First-principles data

We ran ωB97M-V//ωB97X-D3(BJ) on cleavage of free BHCl⁺ into BH and Cl with the charge retained on the Cl fragment (remark: not checked against measurements) and found that its D(0 K) is 9.95 eV. We ran transition-state theory on rev-vdW-DF2//r2SCAN+rVV10 on the reaction O-H* + Ru(EtCp)2 → O-Ru(EtCp)* + EtCpH (Ru(EtCp)2 = bis(ethylcyclopentadienyl)ruthenium) at a full inhibitor layer of octylphosphonic acid (bound by OctPO3H2 + OH* → PC8H18O3* + H2O; 0.7 per nm²) on SiOCH, modeled as methylated amorphous SiO2 with 2.8 Si-CH3 and 1.4 OH per nm² (1.45 nm² supercell, gas pressure 10 Pa) (remark: not checked against measurements; one patch of a glass that a learned potential made; the slab may have a lower form; with estimated vibrations) and found that its log10 of net reaction events per site per second at 150 °C, disregarding competing reactions is -23.1, its log10 of net reaction events per site per second at 250 °C, disregarding competing reactions is -17.9 and its log10 of net reaction events per site per second at 350 °C, disregarding competing reactions is -14.4. We ran transition-state theory on rev-vdW-DF2//r2SCAN+rVV10 on the reaction O-[C3H9Si]* + Hf(NEtMe)4 → O-Hf(NEtMe)3* + [C3H9Si]NEtMe (Hf(NEtMe)4 = tetrakis(ethylmethylamido)hafnium) at a full inhibitor layer of (dimethylamino)trimethylsilane (bound by SiMe3(NMe2) + H* → SiC3H9* + C2H7N; 2.5 per nm²) on amorphous HfO2 with 6.7 OH per 100 Å² of surface (1.19 nm² supercell, gas pressure 10 Pa) (remark: not checked against measurements; one patch of a glass that a learned potential made; with estimated vibrations) and found that its log10 of the forward rate constant from the adsorbed state (s⁻¹) at 250 °C is -18.8. When interstitial Ir in beta-Si3N4 (total spin moment of 2 μB in the +1 charge state and 1 μB in the 0 charge state) is calculated with HISS (remark: such values missed their lab check), the vertical luminescence energy for conduction-band electron capture, initial defect charge +1 is 1.65 eV, the vertical optical ionization energy, electron to the conduction band, initial charge state 0 is 4.43 eV, the vertical emission energy for radiative hole capture at charge state 0 is 2.19 eV and the Franck-Condon photoionization energy for hole release from charge +1 is 4.98 eV. We ran transition-state theory on r2SCAN+rVV10 on pyridine adsorbed on amorphous WO3 with 4.1 × 10¹⁴ OH/cm² (model of W native oxide) (1.46 nm² supercell, gas pressure 10 Pa) (remark: not checked against measurements; one patch of a glass that a learned potential made) and found that its log10 θ_eq of the intact molecule at 250 °C, neglecting reactions is -2.5. When the jump of one host Ru atom into a neighboring Ru vacancy in Ru2Al3 in I4/mmm (3.08 Å jump with fractional vector 0, -1, 0) is calculated with r2SCAN (remark: not checked against measurements), the migration barrier is 3.09 eV. When loss of one H atom from adsorbed SiH2F to the surface, forming SiHF* and H*, on Si-terminated CoSi2(111) is calculated with rev-vdW-DF2 (remark: not checked against measurements), the ΔE_r (each adsorbed species calculated separately) is -0.32 eV. When the reaction O-H* + Hf(NMe2)4 → O-Hf(NMe2)3* + HNMe2 (Hf(NMe2)4 = tetrakis(dimethylamido)hafnium) at a full inhibitor layer of acetylacetone (enol) (bound by Hacac + OH* → C5H7O2* + H2O; 3.6 per nm²), less one molecule per cell, on amorphous Al2O3 with 7.2 OH per 100 Å² of surface (A = 1.11 nm² per cell) is calculated with r2SCAN+rVV10 (remark: an unconfirmed saddle; one patch of a glass that a learned potential made; the slab has a lower form), the TS bond length of the reacting H–N pair is 1.24 Å, the TS bond length of the reacting Hf–O pair is 2.26 Å, the TS bond length of the reacting O–H pair is 1.23 Å and the TS bond length of the reacting Hf–N pair is 2.22 Å.